First-principles data

| Crystal | Symmetry | Functional | Remark | top zone-centre optical mode [cm^-1] |
|---|---|---|---|---|
| FrRbK$_2$Cl$_4$ | P2/m, No. 10 | PET-MAD-S 1.6 (machine-learned potential) | without LO-TO splitting | 149 |